DFT results

[HSE06] HfZrMoRh (space group P4mm) (remark: doubtful: differences from other cells or methods may come from unequal k-meshes, smearings or other settings; without LO-TO splitting): highest-frequency Γ mode without LO–TO splitting = 219 cm^-1
[HSE06] NiTa (space group P4/nmm): bulk modulus B_0 = 230 GPa
[PET-OMAD-S (machine-learned potential)] W2SiGe (space group Pmmm) (remark: without LO-TO splitting): highest-frequency Γ mode without LO–TO splitting = 344 cm^-1
[PET-OMat-S (machine-learned potential)] CsRbAu2Te2Se4 (space group C2): bulk modulus B_0 = 10 GPa
[r2SCAN] Rb3TeF (space group Pm-3m), +1% biaxial strain in the (001) plane: E_strained − E_unstrained = 0.958 meV/atom, ⟨σ_∥⟩ (tension positive) = 0.445 GPa
[r2SCAN] TaWSe2Te2 (space group P3m1), -1% biaxial strain in the (0001) plane: calculated bandgap = 0.00 eV
[r2SCAN] Sr2Ru4Si3Ge (space group Amm2), at 10 GPa: D(E) averaged from about 0.2 eV below to about 0.2 eV above E_F = 0.332 states/eV per atom
[r2SCAN] Ta2CrRu (space group Fm-3m) (remark: without LO-TO splitting): highest-frequency Γ mode without LO–TO splitting = 278 cm^-1